G0W0 from r2SCAN run on RbAgC2 (rubidium silver carbide) [P-6m2], start: r²SCAN finished: lowest direct Eg^QP (G0W0 from r2SCAN) = 5.21 eV, offset of the smallest direct gap above the band gap in G0W0 starting from r2SCAN = 0.04 eV
G0W0 from r2SCAN run on BaPr2Sc2O7 (barium praseodymium scandium oxide) [P42/mnm] (remark: 4f levels left out) finished: lowest direct Eg^QP (G0W0 from r2SCAN) = 6.04 eV, offset of the smallest direct gap above the band gap in G0W0 starting from r2SCAN = 0.10 eV